Zr₃Pt intermetallic (Pm3̄n) by GGA-PBE -> bulk modulus K 131 GPa
CdBiO₂I (Amm2) by r2SCAN+D4 -> formation energy per atom -1.18 eV atom⁻¹
CsRbAu₂ intermetallic (Fm3̄m) by r²SCAN -> calculated density 6.90 g/cm3, energy relative to competing phases 20 meV per atom, cohesion energy 2.39 eV atom⁻¹
strontium lead iron oxide SrPbFe₂O₅ (P4/mmm) by r²SCAN -> computed electronic band gap 1.63 eV
Tm₂TaOs₃ intermetallic (P6₃/mmc), NM calculation by GGA-PBE -> bulk modulus K 189 GPa
MgBiS₂Br (C2/m) by r²SCAN -> mean atomic volume 24.1 Å3/atom
barium cobalt ruthenium oxide Ba₂CoRuO₆ (P6₃mc) by r2SCAN+U -> calculated density 6.68 g/cm3
MnRb₂ICl₃ (I4mm) by r2SCAN+U -> calculated density 3.34 g/cm3, energy relative to competing phases 7 meV per atom